a-SiO2 with 4.1 F/nm², ligand transfer F* + In(CH3)3 → CH3* + InF(CH3)2, which hands CH3 to a top Si atom (originally bonded to 3 O and 1 F), 1.45 nm^2 surface supercell by transition-state theory on ωB97M-V//r2SCAN+rVV10 with a CCSD(T) cluster correction (remark: r2SCAN+rVV10 missed its lab check on barriers; one patch of a glass that a learned potential made; the surface is metastable, as it has a lower form) => base-10 logarithm of the forward rate per unoccupied site in s⁻¹, from the gas at 1 Torr, 150 °C -10.8, base-10 logarithm of the forward rate per unoccupied site in s⁻¹, from the gas at 1 Torr, 250 °C -8.8, base-10 logarithm of the forward rate per unoccupied site in s⁻¹, from the gas at 1 Torr, 350 °C -7.4, log10 of the first-order rate constant in s⁻¹ for reaction of the adsorbed reactant at 150 °C -6.5, log10 of the first-order rate constant in s⁻¹ for reaction of the adsorbed reactant at 250 °C -3.2, log10 of the first-order rate constant in s⁻¹ for reaction of the adsorbed reactant at 350 °C -0.9